First-principles data

[RPBE//r2SCAN+rVV10] amorphous SiO2 with 4.1 OH per nm², etch step (*O)2SiF2 + HF(g) + H2O(g) → (*O)SiF3 + *OH + H2O(g) (HF breaking the Si-O back bond, with H2O as the proton's relay), at a site where one Si atom starts bonded to F at 1.58, F at 1.58, O at 1.59, O at 1.61 Å, 1.45 nm² cell (remark: not checked against measurements; a better way to the gas may need less; one patch of a glass that a learned potential made; one site of one small amorphous model; the reference surface relaxed to a lower form; the surface is metastable, as it has a lower form): reaction energy of the product desorption step = 0.30 eV